r2SCAN+rVV10 predicts that NaLi7Mg4Cd4Bi8 (I-4m2) has a modulus of rigidity of 22 GPa and an elastic modulus of 55 GPa.
r2SCAN gives Ca6Ti3Ta5N14 (#166) an average volume per atom of 11.6 Å³/atom.
r2SCAN+rVV10 gives Hg3Cd3Zn2S8 (R3m) an enthalpy of formation of -0.60 eV atom⁻¹.
r2SCAN predicts that Y6Rh5Cu (#65) has an enthalpy of formation of -0.77 eV atom⁻¹.
r2SCAN predicts that Cr3TcBe (#160) has a highest magnetic moment on any atom of 2.38 μB and a magnetization of 0.00 T.
r2SCAN gives the (001) surface of Al3Te5 (Pnnm) a surface energy of 0.31 J m-2.
r2SCAN predicts that Mo4N3 (#44) has a magnetization M of 0.00 μ_B/atom.
r2SCAN, static, by perturbation theory predicts that MgSiXe4F14 (#79) has a static powder d_eff of 1.93 pm/V and a largest zero-frequency second-harmonic coefficient d for co-polarized fields of 4.31 pm/V.
r2SCAN gives SrLaNiH5 (P21/m) a calculated bandgap of 0.78 eV.
r2SCAN, of the electrons alone, at long wavelengths predicts that Mg2Si5O12 (Ima2) has a linear birefringence of 0.019 and a refractive index n of 1.491.
r2SCAN gives Ga2Al3SeI9 (#1) an enthalpy of formation of -0.70 eV atom⁻¹.
r2SCAN+rVV10 predicts that LuMg2N2 (#164) has a modulus of rigidity of 45 GPa and an elastic modulus of 113 GPa.